ordered InP$_{0.5}$As$_{0.5}$ (space group P-4m2); hybrid DFT (HSE06); calculated band gap 0.44 eV
rock-salt NaBr, -1.5% (111) biaxial strain; GW (G0W0 from PBE); calculated band gap 6.49 eV [experimental value: unstrained NaBr (NaCl structure, Fm-3m): band gap 7.5 eV]
Pb$_{5}$SSe$_{2}$Te$_{2}$ (space group R3m), -1.2% (0001) biaxial strain; LAK; calculated band gap 0.79 eV
C (space group Fd-3m); HSE06@PBE; calculated band gap 5.23 eV [experimental value: band gap 5.47 eV (diamond, undoped)]